First-principles data

magnesium cadmium telluride (Mg₃CdTe₄) (space group P-43m, no. 215), point defect Oᵢ, alloy with ordered site occupancies by r2SCAN+rVV10 -> nearest-neighbour distance dNN of O (neighbour: Mg), charge +1 1.97 Å, nearest-neighbour distance dNN of O (neighbour: Mg), charge -2 1.95 Å